DFT (r2SCAN) run on Sc7Se8 (Fm-3m, no. 225) finished: bulk modulus = 78 GPa
r2SCAN+U run on inverse spinel NiAl2O4 (Imma, no. 74), (001)-oriented surface (remark: may be polar) finished: surface energy = 2.01 J m⁻²
DFT (r2SCAN) run on Hf3ZnN (Cmcm) finished: cell volume per atom = 16.3 A^3/atom
DFT (r2SCAN) run on Tl2TiTa2WO11 (C2/c, no. 15) finished: bulk modulus = 194 GPa
DFT-PBEsol run on V-phase Sc2AlSi2, (210)-oriented surface finished: surface energy = 1.55 J m⁻²
DFT (r2SCAN) run on Hf2Ta (P-3m1, no. 164) finished: total magnetic moment per atom = 0.00 Bohr magnetons per atom
Boltzmann equation in r2SCAN+U run on Pt2VO6 (I4/m, no. 87), temperature: 300, grain: 50 (remark: without scattering by spins) finished: directionally averaged κL at 300 K (BTE, r2SCAN+U) = 33.64 W/m·K, lattice thermal conductivity along the least conductive direction at 300 K (BTE, r2SCAN+U) = 22.51 W/m·K, r2SCAN+U Boltzmann-transport phonon thermal conductivity anisotropy factor (highest/lowest direction) at T = 300 K = 2.48, average lattice thermal conductivity at 300 K for a grain size of 50 nm (r2SCAN+U) = 7.9 W/m·K
r2SCAN+rVV10 run on Cu2HgSnTe4 (I-4, no. 82), (110)-oriented surface finished: surface energy = 0.47 J m⁻²
DFT (r2SCAN) run on CaScAlSi2 (Pnma, no. 62) finished: E_form = -0.56 eV per atom
DFT (r2SCAN) run on Cs2VSe3 (Cmcm) finished: E_form = -1.27 eV per atom
r2SCAN+rVV10 run on GaSbTe (Pnma, no. 62), (001)-oriented surface finished: E_vac − E_VBM = 5.18 eV
hybrid DFT (HSE06) run on CoRh3O6 (R3) finished: theoretical band gap = 2.46 eV
DFT (r2SCAN) run on half-Heusler TiPdSn finished: E_form = -0.64 eV per atom
DD-r2SCANH with spin-orbit coupling run on Mg2InPSe2 (P3m1) finished: DD-r²SCANH direct–fundamental gap difference Eg,dir − Eg = 0.00 eV
DFT (r2SCAN) run on Sc4MgB6 (Cmmm, no. 65) finished: crystal density = 3.30 g/cm3, formation energy ΔEcp relative to the most competing phases = 42 meV/atom, cohesion energy = 5.70 eV per atom, density of states at the Fermi energy = 0.40 per eV per atom
HSE06, on the structure from r2SCAN run on LiO3 (Imm2) finished: high-frequency dielectric constant = 2.85